First-principles data

Crystal  Case  Functional  Remark  ¹⁷O quadrupole coupling constant (C_Q) [MHz]  Quadrupole asymmetry parameter η
amorphous InGaZnO4 (cooled at 3 K/ps)  O atom (bonded to 2 Ga and 1 Zn; 3.40 Å from the defect) at interstitial H (charge +1; as a hydroxyl; nearest metals Zn at 2.6 Å, Ga at 2.6 Å, Zn at 2.7 Å, In at 2.8 Å and In at 3.2 Å)  r2SCAN  such values missed their lab check; a learned potential made the glass; includes a lasting rearrangement of the glass  5.02  0.16